Simulation summary

4H-SiC in P63mc, (Cl_C + V_Si) complex, hexagonal Si site plus cubic (k) C site, M(q = +2) = 1 μ_B, M(q = +1) = 2 μ_B
functional: DD-r²SCAN
remark: the spin is unsure; may be a broken-symmetry spin state; such values missed their lab check
free-to-bound emission linewidth at 0 K (electron capture in charge state +2): 0.31 eV
photoluminescence linewidth at 0 K for recombination of a valence-band hole with the defect in charge state +1: 0.38 eV

rutile SnO2 in P42/mnm, (F_O + Ga_Sn) complex, ground-state structure at each charge state q
functional: HSE06 hybrid DFT
remark: not checked against measurements
lowest eigenvalue of the elastic dipole tensor in charge state 0 (positive for lattice expansion): -9.3 eV
second-largest principal component of the elastic dipole tensor for charge state 0 (positive if the defect expands the lattice): -6.5 eV
largest principal value of the elastic dipole tensor in charge state 0 (positive for lattice expansion): 0.4 eV

a-SiO2 with free OH at 1.4 per nm², reaction Si(OiPr)2* + iPrOH(g) → Si(OiPr)3* + H* (on O) at a top Si atom (originally bonded to 4 O), 1.45 nm^2 surface supercell
functional: r²SCAN+rVV10
remark: not checked against measurements; a state may be metastable; another Si also takes a fifth neighbour, which the equation doesn't show; one patch of a glass that a learned potential made; the site is in a strained three-membered ring; the surface is metastable, as it has a lower form
ligand-uptake reaction energy: -0.72 eV

gaseous BPhCl2, name: dichloro(phenyl)borane
functional: binary-encounter-Bethe (BEB) theory on G0W0 levels//ωB97X-D3(BJ)
remark: not checked against measurements
⟨σ_ion v⟩ for Maxwellian electrons at kT_e = 2 eV: 5.4e-16 m³/s
⟨σ_ion v⟩ for Maxwellian electrons at kT_e = 3 eV: 4.5e-15 m³/s
⟨σ_ion v⟩ for Maxwellian electrons at kT_e = 5 eV: 3e-14 m³/s
⟨σ_ion v⟩ for Maxwellian electrons at kT_e = 10 eV: 1.6e-13 m³/s

polar orthorhombic HfO2 (space group Pca2_1) with 3.12% of the cations replaced by Al and 3.12% by P, fully relaxed, single Hf30AlPO64 SQS
functional: r2SCAN meta-GGA
remark: a more distorted form of the stress-free polar phase is lower
average clamped static dielectric constant: 23.0
ε_aa(0) at fixed strain, a being the long axis: 19.1
κ along b (static, fixed strain): 24.4
ε_33^S (static, polar axis c): 25.7

orthorhombic HfO2 in Pca21, (Y_Hf + V_O) complex, ground-state structure at each charge state q
functional: DD-r²SCAN
remark: not checked against measurements
relaxation volume in charge state 0: 4.3 Å3

non-crystalline In–Ga–Zn oxide with [In]:[Ga]:[Zn] = 1:1:2, Zn atom (bonded to 4 O; 2.76 Å from the defect) at an O vacancy (charge +2; the missing O was bonded to 2 In and 2 Zn; nearest metals Zn at 2.3 Å, In at 2.3 Å, In at 2.3 Å, Zn at 2.8 Å and Zn at 3.2 Å)
functional: r2SCAN meta-GGA
remark: not checked against measurements; a learned potential made the glass; without the cell's charged background, about 0.2 eV higher per unit of positive charge; with the core hole its sign may differ
Zn 1s binding energy shift in the initial-state approximation, relative to the Zn mean in the pristine film: 0.81 eV
initial-state Zn 1s core-level shift (CLS) from the same atom's binding energy in the pristine structure: 0.83 eV

bond cleavage in Ti(CH3)Cl3* giving Ti(CH3)Cl2* + Cl* on Si-terminated C54-TiSi2(111) after preadsorption of 17.6 Ti atoms nm⁻², cell cross-section 1.36 nm^2
functional: harmonic transition-state theory on RPBE//rev-vdW-DF2
remark: the program warned about an electronic state; may be too fast, as any rise to the separated fragments isn't counted
log₁₀ of the surface reaction probability per collision from the gas phase at 300 °C: 0.0